Computed values

Ag$_6$GaSb (Pmm2, No. 25)
functional: PBE+D4
density of states within about 0.2 eV of the Fermi level: 0.287 states/eV per atom

BaPbTi$_2$O$_6$ (Amm2, No. 38)
functional: HSE03
theoretical band gap: 3.3 eV

PtNi$_3$Ge$_2$Si$_2$ (P4mm, No. 99), (001) biaxial strain, ε = -3%
functional: DFT-PBE
remark: doubtful
shortest distance from Pt to its first shell of neighbours: 2.457 Å

strontium titanate (Amm2, No. 38), +3% uniaxial deformation along [001], cell otherwise fixed
functional: DFT-PBEsol
energy relative to the unstrained cell: 7.644 meV/atom
uniaxial stress, positive in tension: 6.568 GPa

SnGeSi$_{14}$ (P-42m, No. 111)
functional: DFT-PBE
remark: without LO-TO splitting
top optical phonon: 483 cm-1

ZnGeSi2N4 (I-4), -3% uniaxial deformation along [001], cell otherwise fixed
functional: DFT-PBEsol
density of states within about 0.2 eV of the Fermi level: 0.087 states/eV per atom
energy relative to the unstrained cell: 7.293 meV/atom
uniaxial stress, positive in tension: -6.320 GPa

TaPtSe$_4$ (C2/c, No. 15)
functional: optB88-vdW
remark: doubtful: it includes the strain energy of another functional's geometry
energy of formation: -0.5 eV/atom

NbSi (Cmmm, No. 65)
functional: optB88-vdW
lowest optical phonon at the zone centre (negative if imaginary): -90.18 cm⁻¹

Bi$_4$PO$_4$I (C2/m, No. 12)
functional: DFT-PBE
remark: doubtful
hole mass (harmonic mean over directions): 0.600 m_e

YScAlN$_3$ (P3m1, No. 156)
functional: DFT-HSE06
theoretical smallest direct gap: 2.649 eV

YAlN2 (R-3m)
functional: DFT (LDA)
elastic Debye temperature: 652.1 K

Mn$_2$GaAl$_2$Ge (P4mm, No. 99)
functional: DFT-PBEsol
density of states within about 0.2 eV of the Fermi level: 0.301 states/eV per atom
spin polarisation near the Fermi level: -3.37 %
largest spin moment on one atom: 1.979 μB

Ir$_4$GeSi$_3$ (Pm, No. 6)
functional: AM05
density of states within about 0.2 eV of the Fermi level: 0.479 states/eV per atom

silver bromide, two-dimensional (2D) nanosheet
functional: GFN1-xTB (tight binding)
mean in-plane Young's modulus of the sheet: 13.81 N/m

Ga3AlSb4 (P3m1), +0.75% shear strain between [1-100] and [11-20]
functional: DFT-r2SCAN
energy relative to the unstrained cell: 0.175 meV/atom
shear stress: 0.260 GPa

SiGe (Imm2, No. 44)
functional: Tersoff (force field)
volume: 23 Å³/atom

CoNiO2 (P2/m)
functional: DFT (LDA)
largest spin moment on one atom: 2.353 μB

SrVBi$_2$ (I4/mmm, No. 139)
functional: optB88-vdW
density of states within about 0.2 eV of the Fermi level: 0.545 states/eV per atom
spin polarisation near the Fermi level: 45.45 %
largest spin moment on one atom: 2.550 μB

NaHZnSiO$_4$ (P2$_1$2$_1$2$_1$, No. 19), (100) biaxial strain, ε = +2.25%
functional: PET-OMAD-S (machine-learned potential)
energy relative to the unstrained cell: 5.105 meV/atom
mean in-plane stress, positive in tension: 3.053 GPa

YLuAsBi (R3m, No. 160)
functional: DFT-r2SCAN
density of states within about 0.2 eV of the Fermi level: 0.139 states/eV per atom

Re$_2$MoO$_9$ (Cmmm, No. 65)
functional: SevenNet-0 (machine-learned potential)
bulk modulus: 163 GPa

GaAlNAs (P3m1, No. 156)
functional: DFT-PBEsol
remark: doubtful: differences from other cells or methods may come from unequal k-meshes, smearings or other settings
lowest optical phonon at the zone centre (negative if imaginary): 92.81 cm⁻¹

La$_3$Pt$_3$Bi$_4$ (I-43d, No. 220)
functional: PBEsol+SOC
density of states within about 0.4 eV of the Fermi level: 0.713 states/eV per atom

YScInN3 (P3m1), +1.2% shear strain between [11-20] and [0001]
functional: DFT (LDA)
remark: doubtful
mean electron mass: 0.47 m_e